At the PET-OMAD-S (machine-learned potential) level, BiSnSbTe₄ (I4̄m2, No. 119) shows a V/N of 33.0 A^3/atom.